{"formula": "densified amorphous SiO2", "case": "one N2 molecule, at one cell's bottleneck, in a ring of 7 Si and 7 O atoms, centred 1.85 Å from the nearest atom of the undisturbed glass, closest contact N to O 2.38 Å", "xc": "transition-state theory on r²SCAN+rVV10", "remark": "not checked against measurements; the glass is a bond-switching model; uncertain by an order of magnitude or more; a real film may be far more permeable", "log10 P at 25 °C for that cell (dilute-gas permeability P in mol/(m·s·Pa))": -58.8, "log10 P at 200 °C for that cell (dilute-gas permeability P in mol/(m·s·Pa))": -42.9, "log10 P at 400 °C for that cell (dilute-gas permeability P in mol/(m·s·Pa))": -34.7, "log10 P at 900 °C for that cell (dilute-gas permeability P in mol/(m·s·Pa))": -26.4}